Simulation summary

La<sub>2</sub>Ni<sub>2</sub>Se<sub>5</sub> in P2<sub>1</sub>/m, #11
functional: r²SCAN+rVV10
V/N: 21.9 Å³ per atom

melonite (nickel ditelluride)
functional: r²SCAN+rVV10
density: 7.68 g cm⁻³
formation energy ΔE<sub>cp</sub> relative to the most competing phases: -22 meV atom⁻¹
cohesive energy of the solid: 3.55 eV/atom
N(E<sub>F</sub>): 0.52 per eV per atom
experiment: density 7.65 g/cm³ (CdI2 type, powder, pycnometric density, pycnometry)